First-principles data

tetragonal Th₂BiTe (P4/mmm), spin-orbit: if heavy; the Boltzmann equation for a metal (r2SCAN, scaled by Ziman's formula, with PBEsol's spin-orbit correction); ρph(77 K) from Ziman's formula (r2SCAN, with any SOC correction) 9.86 μΩ-cm